Calculated properties

r²SCAN+rVV10 with HSE06 band edges run on I4/m Ti5Te4(110) on P42/mnm SnO2(101) (remark: this method failed a lab check: a barrier's change between two metals on one substrate) finished: barrier height Φ_Bn = -0.276 eV, barrier height Φ_Bp = 3.13 eV
r²SCAN+rVV10 run on Cl1 F3 In4 in R3, No. 146 finished: calculated bandgap = 1.73 eV
r²SCAN+rVV10 with HSE06 band edges run on Fd-3m TiW (100) [bcc (100)]/Fm-3m KBr (100) interface (remark: this method failed a lab check: a barrier's change between two metals on one substrate) finished: barrier height Φ_Bn = 0.726 eV, barrier height Φ_Bp = 4.79 eV
r²SCAN+rVV10 run on R-3 MgPSe3(0001) on R3m InGaZnO4(11-20) finished: interface separation energy = 0.331 J m-2, shortest interatomic distance across the interface = 2.99 Å, interface dipole potential = -0.307 eV